First-principles data

Hf6ZrC3N4 (C2/m, no. 12), neutral N-site vacancy (next to 3 Hf and 3 Zr), relative to the pure elements, supercell of 42 atoms; DFT (PBEsol); formation energy: 3.43 eV
Sc2Co3Al (R-3m, no. 166), neutral B interstitial defect, relative to the pure elements, supercell of 24 atoms; DFT (PBEsol); formation energy: 0.14 eV
KLuO2 (P63/mmc), neutral H interstitial, 32-atom cell, from the pure elements; r2SCAN meta-GGA; formation energy: 2.97 eV
La8Sb5Te (I-4, no. 82), neutral Sb-site vacancy (site 2 of 2), relative to the pure elements, supercell of 28 atoms; HSE06 hybrid DFT (remark: doubtful: it includes the strain energy of another functional's geometry); formation energy: 4.10 eV
CaYAgS3 (P21/m, no. 11), neutral Ca antisite on the Y site, relative to the pure elements, supercell of 24 atoms; r2SCAN meta-GGA; formation energy: 1.84 eV
MgLaSn (P63/mmc, no. 194), neutral C interstitial defect, relative to the pure elements, supercell of 36 atoms; DFT (PBEsol); formation energy: 1.79 eV
Sr5Ga2Al3Sn (P-6m2, no. 187), neutral Al antisite on the Ga site, relative to the pure elements, supercell of 33 atoms; r2SCAN+SOC (remark: doubtful: it includes the strain energy of another functional's geometry); formation energy: 0.56 eV
Ti2Pt3Pd3 (P63/mmc, no. 194), neutral Pt-site vacancy, relative to the pure elements, supercell of 48 atoms; HSE06 hybrid DFT (remark: doubtful: it includes the strain energy of another functional's geometry); formation energy: 2.89 eV
UVC2 (Pnma, no. 62), neutral U-site vacancy, relative to the pure elements, supercell of 32 atoms; OFR2 (remark: doubtful: it includes the strain energy of another functional's geometry); formation energy: 5.62 eV
Au5Ag (Amm2, no. 38), neutral O interstitial defect, Ag-rich limit, 36-atom supercell; r2SCAN meta-GGA; formation energy: 1.07 eV
Sn2Sb2Te5 (P-3m1), neutral H interstitial, 36-atom cell, from the pure elements; rev-vdW-DF2; formation energy: 1.16 eV
NaPdTl2F6 (I4/mmm, no. 139), neutral native F interstitial, relative to the pure elements, supercell of 30 atoms; rev-vdW-DF2 (remark: doubtful: it includes the strain energy of another functional's geometry); formation energy: -0.38 eV
Hf2TiPt9 (P4/mmm, no. 123), neutral Pt antisite on the Hf site, relative to the pure elements, supercell of 48 atoms; r2SCAN meta-GGA (remark: doubtful); formation energy: 4.12 eV
RbCrSnSe4 (Pm), neutral Se vacancy (site 2 of 4), 28-atom cell, from the pure elements; PET-OMat-S (machine-learned potential) (remark: doubtful: the cells may differ in a second way, such as a distortion that only some of them made, so their differences needn't come from the stated change); formation energy: 1.26 eV
VPt2Pd6 (Fmmm), neutral Pd vacancy (next to 8 Pd, 2 Pt and 2 V), 27-atom cell, from the pure elements; DFT (PBEsol); formation energy: 1.47 eV
LaAg6Al2 (P4/mmm, no. 123), neutral Ag-site vacancy (14-fold site), relative to the pure elements, supercell of 36 atoms; MACE-MPA-0 (machine-learned potential); formation energy: 0.88 eV
Sc6Ag5Cu (Immm, no. 71), neutral Sc-site vacancy (next to 7 Ag, 1 Cu and 6 Sc), relative to the pure elements, supercell of 24 atoms; HSE06 hybrid DFT (remark: doubtful: it includes the strain energy of another functional's geometry); formation energy: 2.03 eV
Sc2GaAlN4 (C2/m, no. 12), neutral Ga-site vacancy, relative to the pure elements, supercell of 32 atoms; HSE06 hybrid DFT (remark: doubtful: it includes the strain energy of another functional's geometry); formation energy: 7.56 eV
PtPd12Bi3 (P4/mmm), neutral Pt-on-Pd antisite (site 3 of 5), 32-atom cell, from the pure elements; r2SCAN+SOC (remark: doubtful: it includes the strain energy of another functional's geometry); formation energy: 0.43 eV
Mg2MnIr5B2 (P4/mbm, no. 127), neutral Ir antisite on the Mn site, relative to the pure elements, supercell of 40 atoms; MS-B86bl (remark: not the ground state; doubtful: it includes the strain energy of another functional's geometry); formation energy: 1.81 eV
MnCo3Ga2 (P-3m1), neutral Ga vacancy (site 3 of 3), 36-atom cell, from the pure elements; PET-OMat-S (machine-learned potential); formation energy: 2.90 eV
In2Ga2AlAs5 (I-4m2, no. 119), neutral As antisite on the In site, relative to the pure elements, supercell of 30 atoms; HSE06 hybrid DFT (remark: doubtful: it includes the strain energy of another functional's geometry); formation energy: 2.13 eV
Cs3Na3As2 (R-3m), neutral Na vacancy, 32-atom cell, from the pure elements; DFT-LDA (remark: doubtful: it includes the strain energy of another functional's geometry); formation energy: 1.26 eV
CoNiCuSi (F-43m), neutral Ni-on-Co antisite, 32-atom cell, from the pure elements; HSE06 hybrid DFT (remark: doubtful: it includes the strain energy of another functional's geometry); formation energy: -0.27 eV